First-principles data

| Compound | Symmetry | Case | Functional | Remark | Result | observed |
|---|---|---|---|---|---|---|
| B$_{2}$NP | #6 | - | rev-vdW-DF2 | - | hole eff. mass (directional harmonic avg.) 1.281 m_e; total energy with respect to the Amm2-ordered phase 9.197 meV/atom | - |
| anatase (O$_{2}$Ti) | - | - | DFT-PBEsol | - | hole eff. mass (directional harmonic avg.) 1.408 m_e | hole mass = 0.8 m_e (anatase, 298 K) |
| CaSeTeZn | #160 | - | DFT-HSE06 | doubtful | hole eff. mass (directional harmonic avg.) 0.913 m_e | - |
| SiO2 | P1 | - | GLLB-SC | doubtful | hole eff. mass (directional harmonic avg.) 5.095 m_e | - |
| Rb$_{3}$TaTe$_{4}$ (rubidium tantalum telluride) | #217 | - | r2SCAN+rVV10 | - | hole eff. mass (directional harmonic avg.) 0.873 m_e | - |
| Ba8Sn3GeP8 | P1 | - | DFT-PBEsol | doubtful | hole eff. mass (directional harmonic avg.) 0.538 m_e | - |
| CKN$_{5}$O$_{2}$ | #9 | -0.5% equibiaxial strain in (001) | DFT-r2SCAN | doubtful | hole eff. mass (directional harmonic avg.) 4.468 m_e | - |
| ordered PbS$_{0.4}$Se$_{0.2}$Te$_{0.4}$ | #107 | +3% equibiaxial strain in (110) | AK13 | - | hole eff. mass (directional harmonic avg.) 0.335 m_e | - |